Task: estimate the r2SCAN+rVV10 result for La6As3TeSe2 [C2/m].
Answer: partial DOS of Se 4p states at E_F per eV and Se atom 0.061

Q: What does r2SCAN+rVV10 shifted to the HSE06 gap give for tetragonal Cu1 La1 Te2 [P4̄2₁m, no. 113]?
A: The theoretical absorption onset energy minus bandgap is 0.24 eV, the photon energy hν at the 10 per micron onset of direct absorption is 2.42 eV, the direct-transition absorption coefficient α(589 nm) is 2.1 per μm and the maximum theoretical PV efficiency for a 0.5-micrometer-thick absorber (direct absorption only) is 19.9 %.

Q: What does r2SCAN+rVV10 give for orthorhombic Ag1 Ge2 Se2 Te1 [Cmc2₁, no. 36]?
A: The imaginary part of the interband dielectric function at 3 eV is 11 and the imaginary part of the interband dielectric function at 5 eV is 10.

Q: What does r2SCAN give for trigonal Co2 Ge2 Mg1 Y1 [P3̄m1, no. 164]?
A: The unscreened Drude plasma energy is 4.32 eV, the lowest bare plasma energy over all polarisations is 3.14 eV, the position of the lowest plasmon resonance is 16.48 eV, the plasmonic quality factor −ε_1/ε_2 at 633 nm is 0.10, the solar-weighted absorptance of an optically thick sample is 48 % and the visible light transmittance of a 10 nm film is 38 %.